Computed values

formula & space group & case & method & remark & result \\
\hline
HfSiO4 & I41/amd & F on O's site next to a vacancy of Hf, charge -1 & r2SCAN & such values missed their lab check & initial-state Si 2p core-level binding energy shift relative to the pristine crystal for an atom 2.9 Å from the defect center -0.89 eV; initial-state O 1s core-level binding energy shift relative to the pristine crystal for an atom 3.1 Å from the defect center 2.27 eV; initial-state O 1s core-level binding energy shift relative to the pristine crystal for an atom 3.2 Å from the defect center -1.56 eV; mean initial-state O 1s binding energy shift of 2 atoms at 3.3 Å from the defect centre, relative to the pristine crystal -0.18 eV; mean O 1s BE shift vs. defect-free bulk in the initial-state approximation (2 atoms 3.5 Å from the defect centre, lower-valued of 2 groups at this distance) -0.03 eV; initial-state O 1s core-level shift (CLS, binding-energy scale) from pristine bulk for one atom in the shell 3.5 Å from the defect center, higher in value of the shell's 2 site classes 0.02 eV \\
4H-SiC & - & selenium-on-carbon substitution, 4H polytype, charge 0, on the C site with 4 Si at 1.88 to 1.90 Å & r2SCAN & such values missed their lab check; the frozen core may make Si's shifts 10 to 20% too large & mean initial-state Si 2p binding energy shift of 3 atoms at 2.2 Å from the defect centre, relative to the pristine crystal 0.54 eV; initial-state Si 2p core-level binding energy shift relative to the pristine crystal for an atom 2.5 Å from the defect center -0.59 eV \\
diamond cubic Si & - & pair made of substitutional platinum and substitutional bismuth, charge +1 & r2SCAN & such values missed their lab check; the ground state's spin is unsure; one k-point can split like atoms by about 0.3 eV; the frozen core may make Si's shifts 10 to 20% too large & mean initial-state Si 2p binding energy shift of 2 atoms at 2.9 Å from the defect centre, relative to the pristine crystal 0.62 eV; initial-state Si 2p ΔBE referenced to the defect-free host (1 atom, distance to defect center 3.2 Å, algebraic minimum over 2 nonequivalent sites at that distance) 0.03 eV; initial-state Si 2p core-level binding energy shift relative to the pristine crystal, averaged over 2 atoms at 3.2 Å from the defect center (higher value of 2 inequivalent site types at that distance) 0.52 eV; initial-state Si 2p core-level binding energy shift relative to the pristine crystal for an atom 3.4 Å from the defect center 0.38 eV; mean initial-state Si 2p binding energy shift of 5 atoms at 4.0 Å from the defect centre, relative to the pristine crystal 0.32 eV; mean initial-state Si 2p binding energy shift of 2 atoms at 4.1 Å from the defect centre, relative to the pristine crystal 0.28 eV \\